First-principles data

- MgAl2Se4 (#164): r²SCAN+rVV10 ρ_calc 3.90 g/cm^3, formation energy with respect to competing phases 21 meV per atom, cohesive energy Ec 4.00 eV per atom
- Ag4Cu5O10 (C2/m): r2SCAN meta-GGA (remark: the magnetic order is undecided) maximum local magnetic moment 0.95 μ_B, volume magnetization μ0M 0.10 T, magnitude of the spin polarisation P at the Fermi energy 19 %, energy by which FM order is favored over the best competing order -1 meV per magnetic atom
- CsVF3 (#194): r2SCAN meta-GGA maximum local magnetic moment 2.16 μ_B, volume magnetization μ0M 0.00 T, energy by which FM order is favored over the best competing order -164 meV per magnetic atom
- La2YS5 (P21/m), no spin: r²SCAN+rVV10 ρ_calc 4.60 g/cm^3, cohesive energy Ec 5.84 eV per atom
- Zn3InAlN4 (#14): r2SCAN meta-GGA atomic volume 11.6 Å³/atom
- scandium(III) telluride (#167): diffusion Monte Carlo on cohesion (with LDA's fixed nodes, against r²SCAN) DMC correction to the cohesive energy -0.06 eV per atom
- Cu3HfO5 (#4): r2SCAN meta-GGA calculated minimum direct band gap 0.86 eV
- Co2GaF7 (P21/c): r²SCAN+U maximum local magnetic moment 2.64 μ_B, volume magnetization μ0M 0.00 T, energy by which FM order is favored over the best competing order -6 meV per magnetic atom
- Ag4O(NO3)2 (#118): HSE06 hybrid DFT enthalpy of formation -0.16 eV per atom
- BiMnSiO5 (#15): HSE06 hybrid DFT mean altermagnetic spin-splitting energy calculated with the HSE06 hybrid functional 0.055 eV
- (40-1) LiAlV2S6 surface (#5): r²SCAN+rVV10 (remark: perhaps lowered by a distortion) specific surface energy 0.28 J/m²
- Cu6ZnO4 (#23): r²SCAN+U+rVV10 enthalpy of formation -0.72 eV per atom
- AgPt2O2 (#74): r2SCAN meta-GGA enthalpy of formation -0.36 eV per atom
- ScIn3S6 (P-4m2): r²SCAN+rVV10 magnetization M 0.00 μB/atom
- ZnNbN (#62): r2SCAN meta-GGA atomic volume 13.3 Å³/atom
- (110) hexagonal tungsten bronze iron(III) fluoride surface: r²SCAN+U (remark: may be polar) specific surface energy 1.20 J/m²
- Sc2SnTe5 (#12): r²SCAN+rVV10 atomic volume 31.5 Å³/atom
- Li21Mg6Mn5N20 (#1): r²SCANh calculated bandgap energy 0.44 eV
- Mn2Co5Be (#38): r2SCAN meta-GGA atomic volume 11.0 Å³/atom
- YMo (#14): r2SCAN meta-GGA atomic volume 23.6 Å³/atom
- CsRbK4P2 (R-3m): LAK atomic volume 32.1 Å³/atom
- Ba2MgIrO6 (#166): HSE06 hybrid DFT magnetization M 0.00 μB/atom
- Ge3C3Sb2 (#156): r²SCAN+rVV10 ρ_calc 4.83 g/cm^3, formation energy with respect to competing phases 60 meV per atom, cohesive energy Ec 5.05 eV per atom, electronic DOS g(EF) 0.05 per eV per atom
- Li9ZnFe10Se12S8 (#82): r²SCAN+rVV10 ρ_calc 3.70 g/cm^3, formation energy with respect to competing phases 17 meV per atom, cohesive energy Ec 3.87 eV per atom, electronic DOS g(EF) 0.27 per eV per atom
- MgHfVN3 (#12): r2SCAN meta-GGA maximum local magnetic moment 1.34 μ_B, volume magnetization μ0M 0.00 T, magnitude of the spin polarisation P at the Fermi energy 0.00 %, energy by which FM order is favored over the best competing order -77.3 meV per magnetic atom
- MgNb2N4 (#63): r2SCAN meta-GGA ρ_calc 5.66 g/cm^3, formation energy with respect to competing phases 127 meV per atom, cohesive energy Ec 5.88 eV per atom
- Sn2VO4F (#14): r²SCAN+rVV10 enthalpy of formation -2.20 eV per atom
- Zn2Sc2O5 (#9): r2SCAN meta-GGA enthalpy of formation -2.81 eV per atom
- RbB2F7 (#5): G0W0 with the Bethe-Salpeter equation (from r²SCAN) calculated optical band gap (G0W0-BSE) 11.51 eV, lowest zero-momentum exciton energy EX (G0W0/BSE) 11.51 eV, calculated exciton binding energy Eb accounted for in the optical band gap 1.89 eV
- Ca5Fe6O14 (Cmc21): r2SCAN meta-GGA incompressibility 91 GPa
- YGePo (#11), ISPIN = 1: r2SCAN meta-GGA enthalpy of formation -0.82 eV per atom
- ZnV2OTe2 (I-4m2): r²SCAN+rVV10 atomic volume 20.5 Å³/atom